Computed values

Cu2InGaO4 (P-6m2) was studied in MS0 (remark: doubtful), where its hole effective mass (harmonic mean over directions) equals 3.305 m₀.

InPSTe₃ (P1) was studied in r2SCAN+D4, where its calculated band gap E_g equals 0.83 eV.

Within DFT-LDA, NiAs-type TiS is found to have a density of states within about 0.2 eV of the Fermi energy of 0.555 states/eV per atom and a ⟨v_F⟩ of 2.777 10⁵ m/s.

Within DFT (PBEsol), Ga2AlN2P (P3m1) is found to have a density of states within about 0.2 eV of the Fermi energy of 0.098 states/eV per atom, an orientationally averaged unscreened plasma frequency of 2.245 eV, an ω_p (basal plane) of 2.446 eV, a ρ_0λ averaged over transport directions of 50.35 10⁻¹⁶ Ω m², a product of resistivity and electron mean free path in the ab plane of 43.48 10⁻¹⁶ Ω m² and a ρ_0λ along c of 73.63 10⁻¹⁶ Ω m².